Simulation summary

At the r²SCAN level, tetragonal Pt5AgSi (platinum silver silicide) (space group P4/mmm, No. 123) shows a B0 of 218 GPa.
According to r²SCAN, rhombohedral Ta-Co compound Ta3Co5 (space group R-3m, No. 166) (elements: metals) has an E_form of the lowest-energy stoichiometric antisite pair of -0.07 eV.